[PBE0-D3(BJ)] gas-phase reaction AuCl(SMe2) → AuCl + Me2S: length of the Au-S bond to the dissociating ligand before dissociation = 2.254 Å, Σ(Wiberg-Mayer bond orders) to the leaving ligand = 0.49, relaxed force constant of the cleaved bond, before cleavage = 188 N/m, Q_Bader(L), L = leaving ligand, reactant geometry = 0.30 e, electronic dissociation energy to unrelaxed fragments = 222 kJ/mol